P_Se in freestanding 1L WSe2 (2H phase, biaxial strain ε = +4%)
functional: r2SCAN+rVV10
remark: not checked against measurements
formation energy when neutral (from black P and solid Se): 1.36 eV

Pd adatom on freestanding monolayer 1T-ZrS2
functional: r2SCAN+rVV10
remark: not checked against measurements
neutral defect formation energy referenced to fcc Pd: 0.47 eV

Ta substituting for S in free-standing monolayer 2H-WS2
functional: r2SCAN+rVV10
remark: not checked against measurements
neutral defect formation energy referenced to bcc Ta and α-S: 5.44 eV

Cr_Mo + H adatom pair in a suspended 2H-MoSe2 monolayer
functional: HSE06 hybrid DFT
remark: the same atoms are lower as another defect; a hybrid suits the metal reservoir poorly; a lower bound, as the guest's own compounds aren't counted; not checked against measurements
E_form (neutral, Mo-rich, Cr ref. bcc Cr, H ref. H2 gas): 2.22 eV
E_form (neutral, Se-rich, Cr ref. bcc Cr, H ref. H2 gas): -0.09 eV

an adatom of In on free-standing monolayer 1T-SnSe2
functional: rev-vdW-DF2
remark: depends on the cell's size; not checked against measurements
neutral defect formation energy relative to bulk In: -0.32 eV